compound; space group; system; method; result
CuSn3O4; P4mm, #99; -; rev-vdW-DF2; density of states N(E) averaged over approximately EF ± 0.4 eV 0.227 states/eV per atom
Pd3TaTeSe7; Pm, #6; +2.4% uniaxial strain along [001], other dimensions held; rVV10; "density of states N(E) averaged over approximately EF ± 0.4 eV 0.430 states/eV per atom; total energy per atom referenced to zero strain 2.937 meV per atom; σ (uniaxial, tension positive) 1.769 GPa"
Ca2Ag2CuNi7; Pm, #6; -; DFT-PBEsol; density of states N(E) averaged over approximately EF ± 0.4 eV 1.039 states/eV per atom
MgMnCu4Zn2; P4/mmm, #123; -1.5% biaxial strain in the (100) plane; DFT-r2SCAN; "density of states N(E) averaged over approximately EF ± 0.4 eV 0.303 states/eV per atom; maximum local spin moment 3.905 Bohr magnetons"